{"formula": "hexagonal Ge₃Si₃N₈", "sg": "P-6, no. 174", "case": "neutral silicon vacancy defect, supercell size: 42 atoms", "xc": "DFT (PBEsol)", "net spin magnetic moment per cell [Bohr magnetons]": 4, "maximum site-projected spin moment [Bohr magnetons]": 0.649}
{"formula": "trigonal Hf₃S₄Se₂", "sg": "P-3m1, no. 164", "case": "arsenic substituting for selenium, 1 out of 8", "xc": "DFT-LDA", "remark": "doubtful", "net spin magnetic moment per cell [Bohr magnetons]": 0.423, "maximum site-projected spin moment [Bohr magnetons]": 0.171}